With HSE06 on r2SCAN+rVV10 geometries, we obtain for a vacancy of O at the 180° domain wall on (010) in polar orthorhombic (Pca21) HfO2 (with the tetragonal pattern kept and the polar layers in register, charge 0, defect at (0.25, 0.25, 0.25) of the non-polar parent's cell, 4-fold O site, one defect per 53 Å² of wall) (remark: not checked against measurements) a defect-to-DW binding energy (positive means attraction) of -0.002 eV and an energy difference between the two domains (absolute value) of 0.001 eV.
With r2SCAN, we obtain for the arsenic-hydrogen pair (As<sub>Si</sub>–H<sub>i</sub>) in α-quartz SiO<sub>2</sub> (space group No. 154) (net spin 1 μB at charge +1 and 0 μB at charge 0, in a metastable form at charge 0) (remark: one charge is never the lowest (negative U); this method missed its lab check) a (+/0) defect level above the top of the valence band of 1.35 eV and a donor ionization energy (+/0) of 5.26 eV.